Relaxed structures from a DFT study of these cases:
- H in place of one Si atom in the top plane of the Mo/Si-terminated tetragonal MoSi2(110) surface; H sits at the side of the vacancy
- H in place of one Si atom 2.3 Å below the Mo/Si-terminated tetragonal MoSi2(110) surface; H sits at the side of the vacancy
- H in place of one Si atom 4.5 Å below the Mo/Si-terminated tetragonal MoSi2(110) surface; H sits at the side of the vacancy

They can include metastable forms, forms that only their symmetry keeps from distorting, and reference structures, such as a clean host or a free molecule. Many lattices were held, and may come from another functional. Learned potentials proposed many of the starting structures, and made any amorphous part.

A slab (1 H, 18 Mo and 35 Si atoms), relaxed in rev-vdW-DF2 with the first 18 atoms held:
54
Lattice="7.8727 0 0 -3.9298 6.8142 0 0 0 24.9" pbc="T T F"
Si -0.647 1.121 5.5
Mo 1.969 1.136 5.5
Si 4.585 1.15 5.5
Mo -1.965 3.407 5.5
Si 0.651 3.421 5.5
Si 3.292 3.393 5.5
Si -3.283 5.693 5.5
Si -0.642 5.664 5.5
Mo 1.974 5.678 5.5
Mo 0 0 7.773
Si 2.616 0.014 7.773
Si -1.318 2.286 7.773
Si 1.322 2.257 7.773
Mo 3.938 2.271 7.773
Si -2.612 4.529 7.773
Mo 0.004 4.543 7.773
Si 2.62 4.557 7.773
Si 1.327 6.8 7.773
Mo 1.967 1.136 10.033
Mo 5.907 3.406 10.034
Si -3.28 5.688 10.049
Mo 1.974 5.681 10.033
Si -0.649 1.126 10.054
Si 4.587 1.147 10.052
Si 0.652 3.418 10.051
Si 3.289 3.396 10.052
Si -0.645 5.669 10.053
Si 2.618 0.006 12.331
Si -1.313 2.281 12.336
Si 1.322 2.268 12.32
Mo 3.936 2.27 12.297
Mo 0.008 4.547 12.295
Si 2.628 4.55 12.326
Si 5.256 4.534 12.321
Si 1.321 6.806 12.321
Mo 3.946 6.807 12.304
Mo 1.974 1.152 14.55
Mo -1.947 3.376 14.521
Si 7.233 1.096 14.59
Si 4.585 1.153 14.617
Si 0.65 3.414 14.606
Si 3.319 3.42 14.628
Si -0.682 5.665 14.623
Mo 1.952 5.668 14.554
Si -3.265 5.666 14.651
Si -1.31 2.281 16.785
Si 1.327 2.274 16.846
Mo 3.974 2.336 16.804
Mo -0.04 4.573 16.751
Mo -3.909 6.796 16.764
Si 1.34 6.779 16.833
Si 2.684 0.115 16.867
Si 2.541 4.561 16.871
H 5.365 2.523 18.056

A slab (1 H, 18 Mo and 35 Si atoms), relaxed in rev-vdW-DF2 with the first 18 atoms held:
54
Lattice="7.8727 0 0 -3.9298 6.8142 0 0 0 24.9" pbc="T T F"
Si -0.647 1.121 5.5
Mo 1.969 1.136 5.5
Si 4.585 1.15 5.5
Mo -1.965 3.407 5.5
Si 0.651 3.421 5.5
Si 3.292 3.393 5.5
Si -3.283 5.693 5.5
Si -0.642 5.664 5.5
Mo 1.974 5.678 5.5
Mo 0 0 7.773
Si 2.616 0.014 7.773
Si -1.318 2.286 7.773
Si 1.322 2.257 7.773
Mo 3.938 2.271 7.773
Si -2.612 4.529 7.773
Mo 0.004 4.543 7.773
Si 2.62 4.557 7.773
Si 1.327 6.8 7.773
Mo 1.968 1.136 10.036
Si 7.223 1.124 10.049
Mo -1.964 3.406 10.035
Si 0.654 3.418 10.048
Si -0.644 5.668 10.049
Mo 1.974 5.679 10.036
Si 4.587 1.147 10.051
Si 3.29 3.396 10.052
Si 4.591 5.688 10.05
Si 2.613 0.008 12.316
Si -1.311 2.275 12.32
Si 1.319 2.266 12.323
Mo 3.938 2.271 12.306
Mo 0.002 4.541 12.298
Si 2.624 4.548 12.329
Si 5.256 4.529 12.322
Si 1.32 6.806 12.322
Mo 3.942 6.81 12.307
Mo 1.973 1.144 14.55
Si 7.227 1.105 14.625
Si 4.588 1.157 14.623
Si 0.644 3.415 14.615
Si 3.297 3.411 14.635
Mo 5.908 3.397 14.555
Si -0.642 5.687 14.586
Mo 1.952 5.675 14.552
Si 4.585 5.683 14.609
H -1.911 4.402 16.088
Mo 3.941 2.308 16.783
Mo -0.092 4.556 16.752
Mo 3.967 6.761 16.764
Si 2.664 0.097 16.86
Si 6.572 2.187 16.878
Si 1.305 2.252 16.855
Si 2.534 4.54 16.876
Si 1.314 6.763 16.863

A slab (1 H, 18 Mo and 35 Si atoms), relaxed in rev-vdW-DF2 with the first 18 atoms held:
54
Lattice="7.8727 0 0 -3.9298 6.8142 0 0 0 24.9" pbc="T T F"
Si -0.647 1.121 5.5
Mo 1.969 1.136 5.5
Si 4.585 1.15 5.5
Mo -1.965 3.407 5.5
Si 0.651 3.421 5.5
Si 3.292 3.393 5.5
Si -3.283 5.693 5.5
Si -0.642 5.664 5.5
Mo 1.974 5.678 5.5
Mo 0 0 7.773
Si 2.616 0.014 7.773
Si -1.318 2.286 7.773
Si 1.322 2.257 7.773
Mo 3.938 2.271 7.773
Si -2.612 4.529 7.773
Mo 0.004 4.543 7.773
Si 2.62 4.557 7.773
Si 1.327 6.8 7.773
Mo 1.971 1.132 10.028
Si 7.223 1.124 10.049
Si 3.291 3.396 10.049
Mo 5.904 3.403 10.02
Mo 1.979 5.68 10.02
Si 4.587 1.139 10.065
Si 0.652 3.419 10.06
Si -3.274 5.686 10.065
Si -0.651 5.679 10.057
Mo 0.018 4.52 12.245
Si 1.318 2.265 12.306
Mo 3.944 2.277 12.283
Si 6.554 2.272 12.31
Si 2.633 4.551 12.31
Mo 3.935 6.812 12.283
Si -2.573 4.552 12.352
Si -1.289 6.785 12.45
Si 1.288 6.778 12.352
Mo 1.914 1.231 14.548
Si -0.651 1.133 14.588
Si 4.544 1.107 14.578
Mo 5.871 3.35 14.558
Si 3.284 3.402 14.588
Si 0.591 3.526 14.568
Si -3.225 5.707 14.578
Mo 2.042 5.681 14.558
H -0.542 5.489 15.435
Si -1.279 6.768 16.606
Si 1.33 2.243 16.831
Mo 3.934 2.243 16.773
Si 6.551 2.289 16.823
Si 5.25 4.481 16.801
Mo -0.004 4.558 16.779
Si 2.62 4.562 16.823
Mo -3.903 6.803 16.774
Si 1.373 6.786 16.801

A slab (1 H, 18 Mo and 35 Si atoms), relaxed in rev-vdW-DF2 with the first 18 atoms held:
54
Lattice="7.8727 0 0 -3.9298 6.8142 0 0 0 24.9" pbc="T T F"
Si -0.647 1.121 5.5
Mo 1.969 1.136 5.5
Si 4.585 1.15 5.5
Mo -1.965 3.407 5.5
Si 0.651 3.421 5.5
Si 3.292 3.393 5.5
Si -3.283 5.693 5.5
Si -0.642 5.664 5.5
Mo 1.974 5.678 5.5
Mo 0 0 7.773
Si 2.616 0.014 7.773
Si -1.318 2.286 7.773
Si 1.322 2.257 7.773
Mo 3.938 2.271 7.773
Si -2.612 4.529 7.773
Mo 0.004 4.543 7.773
Si 2.62 4.557 7.773
Si 1.327 6.8 7.773
Mo 1.971 1.132 10.028
Si 7.223 1.124 10.05
Si 3.292 3.397 10.049
Mo 5.904 3.403 10.02
Mo 1.979 5.681 10.021
Si 4.587 1.14 10.064
Si 0.652 3.42 10.059
Si -3.274 5.686 10.065
Si -0.651 5.679 10.057
Mo 0.02 4.52 12.245
Si 1.32 2.265 12.299
Mo 3.946 2.281 12.285
Si 6.555 2.272 12.311
Si 2.633 4.555 12.314
Mo 3.933 6.81 12.288
Si -2.573 4.552 12.351
Si -1.288 6.786 12.444
Si 1.287 6.779 12.351
Mo 1.92 1.229 14.538
Si -0.648 1.127 14.592
Si 4.556 1.123 14.578
Si 3.286 3.405 14.586
Mo 5.876 3.35 14.557
Si 0.588 3.495 14.566
Si -3.204 5.713 14.583
Mo 2.015 5.685 14.567
H 0.053 5.514 15.303
Si -1.25 6.731 16.527
Si 1.347 2.24 16.83
Mo 3.946 2.245 16.771
Si -1.305 2.3 16.823
Si -2.582 4.5 16.787
Mo 0.031 4.557 16.787
Si 2.647 4.56 16.817
Mo -3.886 6.807 16.777
Si 1.416 6.806 16.853

A slab (1 H, 18 Mo and 35 Si atoms), relaxed in rev-vdW-DF2 with the first 18 atoms held:
54
Lattice="7.8727 0 0 -3.9298 6.8142 0 0 0 24.9" pbc="T T F"
Si -0.647 1.121 5.5
Mo 1.969 1.136 5.5
Si 4.585 1.15 5.5
Mo -1.965 3.407 5.5
Si 0.651 3.421 5.5
Si 3.292 3.393 5.5
Si -3.283 5.693 5.5
Si -0.642 5.664 5.5
Mo 1.974 5.678 5.5
Mo 0 0 7.773
Si 2.616 0.014 7.773
Si -1.318 2.286 7.773
Si 1.322 2.257 7.773
Mo 3.938 2.271 7.773
Si -2.612 4.529 7.773
Mo 0.004 4.543 7.773
Si 2.62 4.557 7.773
Si 1.327 6.8 7.773
Mo 1.972 1.135 10.018
Si 0.646 3.41 10.046
Mo 5.907 3.404 10.018
Si -3.271 5.691 10.046
Mo 1.985 5.658 9.967
Si 4.599 1.125 10.095
Si 7.182 1.096 10.089
Si 3.281 3.412 10.053
Si -0.599 5.69 10.089
Mo 0.071 0.013 12.299
Si 2.645 0.001 12.299
H 4.805 0.77 12.27
Si 1.33 2.294 12.296
Mo 3.919 2.305 12.293
Si 6.552 2.254 12.299
Mo -0.042 4.488 12.299
Si 5.225 4.54 12.296
Si 2.544 4.689 12.293
Si 4.593 1.136 14.527
Si 7.192 1.091 14.525
Si -0.6 5.678 14.525
Mo 1.968 1.142 14.553
Si 0.641 3.418 14.57
Si 3.284 3.405 14.555
Mo 5.903 3.412 14.553
Si -3.276 5.7 14.57
Mo 1.981 5.665 14.6
Mo 0.008 0.009 16.749
Mo 3.94 2.268 16.734
Mo -0.007 4.54 16.749
Si 2.613 0.021 16.784
Si 1.337 2.245 16.822
Si 6.55 2.292 16.784
Si 5.264 4.51 16.822
Si 2.608 4.578 16.81
Si 1.33 6.795 16.835

A slab (1 H, 18 Mo and 35 Si atoms), relaxed in rev-vdW-DF2 with the first 18 atoms held:
54
Lattice="7.8727 0 0 -3.9298 6.8142 0 0 0 24.9" pbc="T T F"
Si -0.647 1.121 5.5
Mo 1.969 1.136 5.5
Si 4.585 1.15 5.5
Mo -1.965 3.407 5.5
Si 0.651 3.421 5.5
Si 3.292 3.393 5.5
Si -3.283 5.693 5.5
Si -0.642 5.664 5.5
Mo 1.974 5.678 5.5
Mo 0 0 7.773
Si 2.616 0.014 7.773
Si -1.318 2.286 7.773
Si 1.322 2.257 7.773
Mo 3.938 2.271 7.773
Si -2.612 4.529 7.773
Mo 0.004 4.543 7.773
Si 2.62 4.557 7.773
Si 1.327 6.8 7.773
Mo 1.961 1.132 10.015
Mo -1.962 3.414 10.013
Si 0.648 3.407 10.044
Si 3.288 3.401 10.03
Si -3.269 5.694 10.049
Mo 1.989 5.655 9.969
Si 7.189 1.101 10.073
Si -0.609 5.68 10.076
Si 4.61 1.101 10.2
Mo 0.027 0.011 12.308
Si 2.78 0.046 12.294
Si 6.502 2.234 12.287
Si 1.309 2.269 12.294
Mo 3.893 2.364 12.295
Mo -0.041 4.483 12.297
Si -2.624 4.561 12.296
Si 2.561 4.605 12.26
H 2.212 6.754 12.962
Si 4.595 1.146 14.474
Si -0.603 5.681 14.529
Si -0.618 1.145 14.599
Mo 1.974 1.152 14.559
Mo -1.95 3.416 14.563
Si 0.661 3.44 14.563
Si 3.3 3.417 14.563
Si -3.26 5.709 14.57
Mo 1.989 5.694 14.554
Mo 3.953 2.279 16.723
Mo 0.017 4.562 16.742
Mo 0.019 0.015 16.761
Si 2.631 0.037 16.797
Si -1.32 2.317 16.83
Si 1.349 2.259 16.824
Si -2.592 4.525 16.818
Si 2.623 4.594 16.813
Si 1.342 6.81 16.797
